Calculations on monoclinic AgCuGeSe$_3$ (space group Cc, monoclinic) with HSE06 yield a calculated electronic band gap of 0.45 eV.
With r2SCAN+rVV10, we obtain for In2Ti2O7 (space group Fd-3m) a calculated electronic band gap of 1.05 eV.